Calculated properties

(101̄0)-oriented RuIr₃ surface [P6₃/mmc], d_slab = 9.4 Å; MACE-MPA-0 (machine-learned potential); surface formation energy: 2.50 J/m²
Np₂Ni₂In [P4/mbm]; GAM (remark: not the ground state); density of states within about 0.4 eV of the Fermi energy: 2.486 states/eV per atom; spin polarisation near the Fermi level: 75.14 %; maximum atom-resolved spin moment: 3.967 μ_B
(010)-oriented laurionite-type BaHOCl surface, d_slab = 4.8 Å; PET-OMAD-S (machine-learned potential); surface formation energy: 0.19 J/m²
SnSi₆ [C2/m], neutral Sn on the Si site (SnSi) (site 5 of 6), tin-rich, 42 atoms/cell; GGA-PBEsol; energy of formation: 0.43 eV
(010)-oriented Rb₂WF₄Cl₂ surface [C2/m], d_slab = 12.3 Å; optPBE-vdW; density of states within about 0.2 eV of the Fermi energy: 1.179 states/eV per atom
anti-bixbyite magnesium nitride, substitutional Ru impurity at the Mg site (RuMg), 1 out of 24; HSE06; a-axis lattice constant: 9.932 Å; ΔV/V (per-atom volumes): 0.344 %
ZnScAlSnN₄ [Pm]; WC (remark: doubtful: it includes the strain energy of another functional's geometry); formation enthalpy: -0.76 eV per atom
RuO2 [C2/m], (110) surface, 9.0 Å film; LDA; density of states within about 0.2 eV of the Fermi energy: 0.529 states/eV per atom